According to HSE, Ni₁₅O₂₈ (space group P1̄, no. 2) has a sizes of the largest moments within atomic spheres (Ni) of 1.68 μB and a sizes of the largest moments within atomic spheres (O) of 0.14 μB.